Calculated properties

r2SCAN meta-GGA predicts that orthorhombic lead zirconium titanium oxide (Pb₃ZrTi₂O₉) [Pmm2] (-2% biaxial strain parallel to (100)) (remark: doubtful) has an electron effective mass of 1.14 m0.

DFT-LDA predicts that monoclinic dilead molybdate (Pb₂MoO₅) [C2/m] (uniaxially strained by +2% along [010], zero transverse strain) has an electron effective mass of 1.13 m0.